DFT results

According to MACE-MPA-0 (machine-learned potential), MnFePd2 (space group Pmmm) (remark: not the ground state) has an energy of formation of -0.1 eV per atom.